Calculated properties

Task: estimate the PBEsol result for monoclinic Au$_2$CO$_3$ (P2$_1$/m, no. 11).
Answer: ⟨d$_{NN}$⟩ (Au site, 3-fold coordination) 2.288 Å